Computed values

hydrogenated amorphous silicon carbon nitride (SiCN:H) with 39 at.% H (model composition Si36N22C28H54), reaction Si-H + H2 → Si-H + H2 of one molecule with one Si-H bond, at one 1.49 Å bond picked as typical, with the attacked Si bonded to 1 H, 1 N and 2 C, and the leaving H to 1 Si, at the transition state by r²SCAN+rVV10 (remark: the glass is a bond-switching model; other bonds change too) => Bader charge on the attacked Si atom 2.87 e, partial charge (Bader) on the leaving H -0.38 e, partial charge (Bader) on the attacking H of the molecule -0.48 e, partial charge (Bader) on the transferred H 0.07 e
PSG with a cation fraction P/(P + Si) of 1/9 (model Si32P4O74), reaction Si-O + NH3 → Si-NH2 + H-O of one molecule with one Si-O bond, in the product state after cleavage of one typical Si–O bond (length 1.61 Å, Si–O–Si angle 156°, Si center bound to 4 O, departing O to 2 Si) by r²SCAN+rVV10 (remark: the glass is a bond-switching model; other bonds change too; the attacked bond doesn't fully break) => Bader charge on the attacked Si atom 3.25 e, partial charge (Bader) on the leaving O -1.52 e, atoms-in-molecules (AIM) net charge of the molecule's nitrogen -1.70 e, partial charge (Bader) on the transferred H 0.69 e
amorphous SiOCN containing 11 atomic percent hydrogen (modeled as Si40O40N18C10H14), reaction Si-C + H2 → Si-H + H-C of one molecule with one Si-C bond, at one 1.98 Å bond picked for a low transition state, with the attacked Si bonded to 2 O, 1 N and 1 C, and the leaving C to 2 H and 2 Si at angles of 97°, 109° and 140° to the bond, before the molecule comes by r²SCAN+rVV10 (remark: the glass is a bond-switching model) => Bader charge on the attacked Si atom 3.04 e, partial charge (Bader) on the leaving C -1.33 e
amorphous phase of Si3N4, reaction Si-N + NH3 → Si-NH2 + H-N of one molecule with one Si-N bond, at the transition state for one representative 1.84 Å Si–N bond, attacked Si coordinated by 4 N, leaving N by 3 Si at 102° and 118° to that bond by r²SCAN+rVV10 (remark: a learned potential made the glass; other bonds change too; the highest of 2 saddles; a higher saddle may lie on the way) => Bader charge on the attacked Si atom 3.09 e, partial charge (Bader) on the leaving N -2.07 e, atoms-in-molecules (AIM) net charge of the molecule's nitrogen -1.67 e, partial charge (Bader) on the transferred H 0.48 e